DFT results

1. initially clean Ge(100)-p(2×2) with buckled dimers after adsorption of 12.5 S atoms per nm², removal of one surface atom as Ge(g), 1.28 nm² surface cell: r²SCAN+rVV10 (remark: not checked against measurements; a rebuilt layer, which a real surface needn't reach; an upper bound) removal energy (at the easiest site found, with any ligands taken from the surface) 4.99 eV